Formula  Space group  System  Method  Remark  Result
La2Y2PSbBi2  P2/m  -  GGA-PBEsol  -  wavenumber of the lowest-lying optical phonon at the Brillouin zone centre (negative if imaginary) 53.98 cm-1
ScPdAuZn  F-43m  -  GGA-PBEsol  -  heat of formation -0.7 eV/atom
zinc-blende InP  -  +1% (110) biaxial strain  DFT-LDA  -  energy relative to the unstrained structure 2.110 meV per atom; mean in-plane stress (negative in compression) 1.344 GPa
ZrIrP  F-43m  -  HSE12  -  calculated smallest valence-to-conduction band gap at the same k-point 1.843 eV
Au3Hg2  I4/mmm  -  r²SCAN  doubtful  D(E) averaged from about 0.2 eV below to about 0.2 eV above EF 0.308 states/eV per atom
AgSnGaF6  P3  under biaxial strain of +3% in the (0001) plane, other dimensions fixed  r²SCAN  -  static k value 28
Sn3GeSe8  C2  -  r²SCAN  -  incompressibility 15 GPa
Zn2SiO4 phase III  -  under biaxial strain of +1% in the (010) plane, other dimensions fixed  r²SCAN  -  average nearest-neighbor distance 1.729 Å; shortest O–neighbor distance in the first coordination shell 1.632 Å; largest O–ligand distance in the first coordination shell 1.637 Å
CuSn4  Ccce  uniaxial [010] strain of -1%  PET-MAD-S 1.6 (machine-learned potential)  doubtful; without LO-TO splitting  highest-frequency Γ mode without LO–TO splitting 159 cm-1
Sr4PN3  Cm  -  r²SCAN  -  volumetric mass density 3.539 g/cm³; average nearest-neighbor distance 2.321 Å; a 13.52 Å; lattice parameter b 4.026 Å; unit cell dimension c 7.379 Å; interaxial angle β in the conventional cell 98.44 degrees
GeSbTe3  P2_1/m  under 2 GPa  DFT-LDA  -  V/N 28 Å^3/atom
V5Ru  Cmmm  under biaxial strain of +1.5% in the (100) plane, other dimensions fixed  HSE  -  calculated energy band gap 0.0 eV